Within r²SCAN, Br trapped at a vacancy of N in WN (space group Pm-3m) (Br next to 4 W and 8 N) is found to have a smallest ħω of the three localized Br modes in a rigid host lattice of 10 meV, a second-lowest of the three local vibrational mode energies of Br (host atoms fixed) of 42 meV and a highest vibrational mode energy ħω of Br (host atoms fixed) of 42 meV. Br migration by the interstitial mechanism in PtAl2 (space group Fm-3m) (at rest Br takes a site of Pt and pushes that atom out, at the highest saddle for diffusion in three dimensions, Br next to 6 Al and 2 Pt, host Al displaced off the lattice sites) was studied in r²SCAN, where its smallest ħω of the three localized Br modes in a rigid host lattice equals 13 meV, its second-lowest of the three local vibrational mode energies of Br (host atoms fixed) equals 16 meV and its highest vibrational mode energy ħω of Br (host atoms fixed) equals 28 meV. Within r²SCAN, interstitial Br in W (space group Pm-3n) (most stable site, Br next to 5 W) is found to have a smallest ħω of the three localized Br modes in a rigid host lattice of 38 meV, a second-lowest of the three local vibrational mode energies of Br (host atoms fixed) of 38 meV and a highest vibrational mode energy ħω of Br (host atoms fixed) of 38 meV. Within r²SCAN, Br migration by the interstitial mechanism in Ni2Si (space group Pnma) (at rest Br takes a site of Si and pushes that atom out, at the highest saddle for diffusion along [010], Br next to 7 Ni and 2 Si, host Ni/Si displaced off the lattice sites) is found to have a smallest ħω of the three localized Br modes in a rigid host lattice of 21 meV, a second-lowest of the three local vibrational mode energies of Br (host atoms fixed) of 23 meV and a highest vibrational mode energy ħω of Br (host atoms fixed) of 32 meV.